First-principles data

rev-vdW-DF2//r²SCAN+rVV10 gives the reaction O-H* + SiH4 → O-SiH3* + H2 on methyl-functionalized amorphous SiO2 (model of SiOCH) with 2.8 Si-CH3/nm² and 1.4 OH/nm² (cell footprint 1.45 nm²) (remark: r2SCAN+rVV10 missed its lab check on barriers; one patch of a glass that a learned potential made; the slab may have a lower form) an energy barrier with respect to the adsorbed state of 1.65 eV and a saddle-point energy relative to the isolated reactants of 1.36 eV.
r²SCAN on r²SCAN+rVV10 geometries gives the reaction Si-O + NH3 → Si-NH2 + H-O of one molecule with one Si-O bond in glassy Al2SiO5 (at a representative 1.57 Å Si–O bond, attacked Si coordinated by 4 O, leaving O by 1 Si and 1 Al, Si–O–Al angle 162°) (remark: barely checked against measurements; a learned potential made the glass; other bonds change too; probably about 0.2 eV too low, to judge by coupled cluster on molecules; the search is unsure in glasses with a metal; includes the molecule's move from another atom, where it may react more easily; the attacked bond doesn't fully break) an activation energy Ea from the lowest-energy pre-reaction state at the bond of 3.81 eV.
optB88-vdW//r²SCAN+rVV10 predicts that the reaction Mo(C6H6)2 → C12H11Mo* + H* (by C-H scission) at a full inhibitor layer of (dimethylamino)trimethylsilane (bound by SiMe3(NMe2) → SiC5H14N* + ½ H2; 2.0 per nm²) on clean (110) surface of molybdenum (cell footprint 1.54 nm²) (remark: not checked against measurements; an unconfirmed saddle; the inhibitors move aside, over an unknown barrier) has an energy barrier with respect to the adsorbed state of 1.30 eV.
r²SCAN+rVV10 gives the reaction SiHCl3(g) → SiHCl2* + Cl* (dissociative adsorption; the two halves go to the two atoms of one dimer) at whichever two nearby dimer atoms give the lowest path (bare Ge and bare Ge) on clean Ge(001)-2×1 at an in-plane strain of −1.5% (cell cross-section 2.48 nm² parallel to the surface) (remark: this method missed its lab check on barriers) an activation energy with respect to the adsorbed reactant of 0.37 eV, an energy of the transition state above the separated reactants of -0.03 eV, a barrier for the reverse reaction of 1.59 eV and an effective energy barrier (largest climb from any state to any later state on the path) of 0.37 eV.
HSE06-D3(BJ)//r²SCAN+rVV10 predicts that the etch step (*N)2(*NH)SiH + HF(g) + H2O(g) → (*N)2(*NH)SiF + H2(g) + H2O(g) (HF replacing H, with H2O as the proton's relay) on β-Si3N4(0001) with 6.0 Si-H and 6.0 NH per nm² (simulation cell with a 1.50 nm² cross-section parallel to the surface) (remark: r2SCAN+rVV10 missed its lab check on barriers) has a reaction barrier with respect to the adsorbed reactant of 1.73 eV, a ΔETS (relative to the separated reactants) of 0.78 eV and a reverse barrier height referenced to the adsorbed products of 2.60 eV.
RPBE//r²SCAN+rVV10 predicts that the reaction NH3(g) → NH2* + H* (dissociative adsorption) at two neighbouring rebonded atoms at a step's foot (bare Si and bare Si) on H-covered Si(001)-(2×1) with rebonded SB step edges, apart from the reacting sites (cell cross-section 4.73 nm² parallel to the surface) (remark: r2SCAN+rVV10 missed its lab check on barriers) has an activation energy with respect to the adsorbed reactant of 0.39 eV, an energy of the transition state above the separated reactants of -0.62 eV and a barrier for the reverse reaction of 1.50 eV.
r²SCAN+rVV10 gives the etch step (*Ge)(*GeF)(*Si)SiF + F(g) → (*Ge)(*Si)SiF2 + *GeF• (F• breaking the Si-Ge dimer bond, from the Si side) on (100)-(2×1) Si0.5Ge0.5 with one F on each dimer atom (1.22 nm² cell, Si site starting with bonds of 1.59 Å to F, 2.36 Å to another Si, and 2.39 and 2.47 Å to Ge) (remark: this method missed its lab check on barriers; no saddle was found; one random arrangement of the alloy; semilocal DFT tends to lower or remove radicals' barriers) an ETS − EIS of 0.00 eV.
r²SCAN+rVV10 gives the reaction N-H* + SiH3Me → N-SiH2Me* + H2 (SiH3Me = methylsilane) on amorphous Si2N2O (1.7 NH2/nm², 3.4 OH/nm², 3.4 NH/nm²) (cell footprint 1.18 nm²) (remark: this method missed its lab check on barriers; its edge-sharing tetrahedra may be unusually reactive; one patch of a glass that a learned potential made; the slab has a lower form) an energy barrier with respect to the adsorbed state of 1.53 eV and a saddle-point energy relative to the isolated reactants of 1.14 eV.
RPBE//r²SCAN+rVV10 predicts that the etch step *ReF2 + *F → ReF3(g) (the Re is an adatom, and takes F from the terrace) on Re(0001) at a terrace loading of 1.0 F/nm² (simulation cell with a 1.05 nm² cross-section parallel to the surface) (remark: not checked against measurements) has an activation barrier of 0.41 eV and a reverse barrier height referenced to the adsorbed products of 0.46 eV.
r²SCAN+rVV10 predicts that the reaction HfCp2Cl2 → C10H9Cl2Hf* + H* (by C-H scission; HfCp2Cl2 = dichlorobis(cyclopentadienyl)hafnium) on clean (111) surface of copper (cell footprint 0.88 nm²) (remark: this method missed its lab check on barriers) has an energy barrier with respect to the adsorbed state of 1.09 eV and a saddle-point energy relative to the isolated reactants of 0.10 eV.
HSE06-D3(BJ)//r²SCAN+rVV10 predicts that the reaction HfCp2Me2 → Hf(C5H5)2Me* + Me* (HfCp2Me2 = bis(cyclopentadienyl)dimethylhafnium) on hydroxylated monoclinic ZrO2(-111) with 4.5 bridging OH nm⁻² (cell footprint 1.33 nm²) (remark: r2SCAN+rVV10 missed its lab check on barriers; a lower path may exist; includes a rearrangement of the surface) has an energy barrier with respect to the adsorbed state of 0.60 eV.
HSE06-D3(BJ)//r²SCAN+rVV10 gives the ligand transfer F* + AlCl(CH3)2 → CH3* + AlFCl(CH3), which hands CH3 to a top Al atom (originally bonded to 5 F) on AlF3 in the amorphous phase (simulation cell with a 1.39 nm² cross-section parallel to the surface) (remark: r2SCAN+rVV10 missed its lab check on barriers; a higher saddle may lie on the way; one site of one small amorphous model; the barrier may be largely the molecule's release from another site) a reaction barrier with respect to the adsorbed reactant of 1.47 eV, a ΔETS (relative to the separated reactants) of -0.66 eV, a reverse barrier height referenced to the adsorbed products of 1.16 eV and an effective activation energy Ea,eff (largest uphill climb from any state to a later one, desorption included) of 2.05 eV.